First-principles data

At the r2SCAN level, an O atom (bonded to 2 In and 1 Ga; 3.28 Å from the defect) at interstitial H (charge +1; as a hydroxyl; nearest metals Zn at 2.4 Å, In at 2.6 Å, In at 2.9 Å, In at 3.1 Å and Ga at 3.2 Å) in low-density a-InGaZnO4 (ρ = 5.24 g/cm³) (remark: such values missed their lab check; a learned potential made the glass) shows a ¹⁷O QCC (C_Q) of 5.44 MHz and an asymmetry parameter of the nuclear quadrupole interaction of 0.60.